Computed values

Zr3HfCN3 (Amm2) (at the lattice parameters of Zr3NbCN3) was studied in r²SCAN, where its bulk resistivity at room temperature equals 14 μΩ·cm. LaPtSi2 (R-3m) was studied in r²SCAN, where its bulk resistivity at room temperature equals 23 μΩ·cm. Within r²SCAN, MgNiP (I4/mmm) is found to have a bulk resistivity at room temperature of 11 μΩ·cm. Within GGA-PBEsol, Ti2NbB2 (P4/mbm) is found to have a bulk resistivity at room temperature of 26 μΩ·cm.